| Compound | Space group | Case | Method | Remark | Result | observed |
|---|---|---|---|---|---|---|
| Al3Ga2BAs6 | Cm | - | r²SCAN | - | lattice constant a 20.31 Å; lattice constant b 3.905 Å; lattice constant c 6.804 Å | - |
| Ruddlesden-Popper TiSr2O4 | - | Ce_Sr, 1 in 10 | GGA-PBEsol | - | lattice constant a 3.880 Å; lattice constant c 12.42 Å; mean distance from the doped site to its 9 nearest neighbours 2.564 Å; change in volume per atom -0.111 % | - |
| Co8MoTaTi2 | Pmm2 | Hf_Ti (next to 12 Co, 2 Ta and 2 Ti), 1 in 4 | r²SCAN | doubtful | lattice constant a 4.746 Å; lattice constant b 4.764 Å; lattice constant c 6.733 Å; mean distance from the doped site to its 16 nearest neighbours 2.851 Å; change in volume per atom 1.213 % | - |
| PtNbS4 | P-3m1 | - | r2SCAN+D3(BJ) | - | lattice constant a 3.461 Å; lattice constant c 11.16 Å | - |
| Al6Ge5 | R-3c | Br_Ge (4-fold site), 1 in 20 | r²SCAN | - | lattice constant a 11.52 Å; lattice constant c 11.72 Å; mean distance from the doped site to its 4 nearest neighbours 2.771 Å; change in volume per atom 1.472 % | - |
| FeGe2 | I4/mcm | Ru substituting for Ge, 1 in 16 | r²SCAN | - | lattice constant a 5.950 Å; lattice constant c 4.876 Å; mean distance from the doped site to its 15 nearest neighbours 2.868 Å; change in volume per atom 0.203 % | - |
| CrGe2F6 | P-1 | - | r2SCAN+rVV10 | - | lattice constant a 4.870 Å; lattice constant b 4.930 Å; lattice constant c 6.215 Å; density 3.695 g/cm³; mean distance to the nearest neighbour 1.874 Å; mean spacing of the layers 6.197 Å | - |
| TaHfN2 | P-3m1 | - | r²SCAN | - | lattice constant a 2.999 Å; lattice constant c 5.828 Å | - |
| RuMgAs | Pnma | Al_As, 1 in 8 | r²SCAN | - | lattice constant a 6.673 Å; lattice constant b 4.063 Å; lattice constant c 7.157 Å; mean distance from the doped site to its 9 nearest neighbours 2.688 Å; change in volume per atom 0.399 % | - |
| CoPt | P4/nmm | - | GGA-PBEsol | - | lattice constant a 2.673 Å; lattice constant c 7.225 Å; density 16.34 g/cm³; mean distance to the nearest neighbour 2.521 Å; shortest distance between two atoms 2.438 Å | CoPt (P4/mmm): density 15.5 g/cm³ (permanent magnet grade) |
| SnMgNa2Se4 | I-4 | - | GGA-PBEsol | - | lattice constant a 6.895 Å; lattice constant c 9.646 Å | - |
| Al6Ga2B8CN15 | P1 | - | r²SCAN | - | lattice constant a 5.657 Å; lattice constant b 5.767 Å; lattice constant c 9.784 Å | - |